Simulation summary

Compound, System, Functional, Remark, Result
"Lu,Nb-codoped polar orthorhombic HfO2 (Pca2₁) with 3.12% Lu and 3.12% Nb on the cation sites", "σ = 0, one Hf30LuNbO64 SQS supercell, coherent polarization reversal with polar/spacer layer exchange", r²SCAN+rVV10, another path to the same state is lower, transition-state volume per cation 35.26 Å^3; calculated electronic band gap (at the transition state) 3.96 eV
"P42/nmc-phase Hf0.5Zr0.5O2 whose cation sites are 6.25% Al and whose O sites are 1.56% vacant, the vacancies compensating the dopant", "εxx = εyy = 0% referred to the polar phase's (001) plane, this phase's own lowest-energy orientation, one SQS realization, Hf15Zr15Al2O63", r²SCAN+rVV10, "the tetragonal cell is distorted, and is tetragonal only on average; the atoms moved further after the cell was relaxed, which leaves some stress", average volume per cation 33.21 Å^3; average biaxial film stress σf (compressive negative) -0.4 GPa
P42/nmc tetragonal HfO2 containing 3.12% scandium and 3.12% niobium on the metal sites, "stress-free, Hf30ScNbO64 SQS supercell, one configuration", r²SCAN+rVV10, -, average volume per cation 32.93 Å^3
"layered hexagonal GaN doped with 8.33 cat% La, held flat", "epitaxially strained to the (0001) plane of the wurtzite phase at -1% biaxial strain, single Ga44La4N48 SQS", r²SCAN+rVV10, -, average volume per cation 25.00 Å^3; c/a lattice parameter ratio 1.736; average biaxial film stress σf (compressive negative) -10.9 GPa